## ScInO3 (space group C2/m)
DFT (PBE) results
average electron effective mass: 0.42 m_0

## Cd2HgF6 (space group P-3m1), under biaxial strain of -1.5% in the (0001) plane
DFT-LDA results
hole effective mass mh* harmonically averaged over directions: 2.853 m_0

## Zn2SnGeO6 (space group C2/m), uniaxial [001] strain of -2%
DFT (PBE) results
remark: doubtful
hole effective mass mh* harmonically averaged over directions: 1.473 m_0

## PdNi7Ge4Si4 (space group Pm)
DFT (r2SCAN) results
V/N: 13.0 Å3/atom

## In4PAsSb2 (space group I-4)
PET-OMat-S (machine-learned potential) results
bulk modulus: 43 GPa

## NbAl3 (niobium trialuminide) (space group I4/mmm)
DFT (r2SCAN) results
DOS within ~0.2 eV of EF: 0.331 states/eV per atom
Tm: 1894 K
experiment: NbAl3 (tetragonal, I4/mmm): melting point = 1660 °C

## Fe4Ni (space group Fmmm)
EAM (force field) results
V/N: 11.5 Å3/atom

## V4MoCAs4 (space group P3m1)
DFT (PBE) results
V/N: 14.1 Å3/atom